Simulation summary

formula	space group	functional	theoretical energy band gap [eV]
Ba3O7Re2	No. 63	HSE06	1.9
O6SiTi3	No. 1	r2SCAN+U	0.8
Ta2ZnZr	No. 99	r2SCAN	0.0
Ba2FP	No. 129	r2SCAN	1.5